Computed values

compound	space group	case	theory	remark	result
Ag2HgGeS4	I-42m	-2% biaxial strain in the (001) plane	HSE06	-	volume 23.0 Å³/atom
CaScGa	P63/mmc	-	PBEsol	-	lowest Γ-point phonon frequency excluding acoustic modes (imaginary reported as negative) 51.10 cm-1
tetragonal ordered PbS0.5Se0.5	I41/amd	at 3 GPa	r2SCAN	-	lowest Γ-point phonon frequency excluding acoustic modes (imaginary reported as negative) 38.71 cm-1
tetragonal Br2 Cl4 Cs2 Hf1	I4/mmm	-	HSE06	-	computed bandgap energy 5.01 eV
tetragonal As1 Zr2	I4/mmm	-	PET-OMat-S (machine-learned potential)	-	lowest Γ-point phonon frequency excluding acoustic modes (imaginary reported as negative) 95.73 cm-1
tetragonal Ag1 Au1 Cu2 Sn2	I4mm	+1.8% shear strain between [110] and [001]	MS0	-	density of states N(E) averaged over approximately E_F ± 0.2 eV 0.300 states/eV per atom
Mg2Zn2Se3S	Pc	-	PBEsol	-	volume 23.4 Å³/atom
tetragonal Al1 Ga4 Ni6 Tl1	I4/mmm	-	BLYP	-	density of states N(E) averaged over approximately E_F ± 0.4 eV 0.425 states/eV per atom
rhombohedral In1 S1	R-3m	-	LDA	doubtful: it includes the strain energy of another functional's geometry	energy difference ΔE with respect to the Pnnm phase 20.31 meV atom⁻¹
CsRbF2	P4/mmm	-	PBEsol	-	electron band mass 0.42 m_0
anti-K2NiF4-type Ca4As2O	-	on the lattice of Ca4P2O	PBEsol	-	computed E_g^dir 1.276 eV
brownmillerite Sr2In2O5	Ima2	+1.6% uniaxial strain along [100], other dimensions held	PBEsol	doubtful	relative permittivity ε_r (electronic contribution, averaged over directions) 4.337; orientationally averaged refractive index in the long-wavelength limit 2.083
monoclinic Li2 Na2 O4 Zr1	C2/m	-	r2SCAN	without LO-TO splitting	ω_max(Γ) 632 cm-1
tetragonal Ge1 Mg1 P2	I-42d	-	r2SCAN	without LO-TO splitting	ω_max(Γ) 389 cm-1
antiperovskite Gd3AlC	-	-1.2% biaxial strain in the (001) plane	HSEsol	-	net magnetic moment μ 4.24 μB/atom
tetragonal B1 Li1 Se2	I-42d	-	r2SCAN	-	density ρ 4.103 g/cm^3; nearest-neighbor distance averaged over all atoms 2.194 Å; lattice parameter a 5.682 Å; lattice constant c 8.809 Å; Li-site bond length averaged over the 4 nearest neighbours 2.543 Å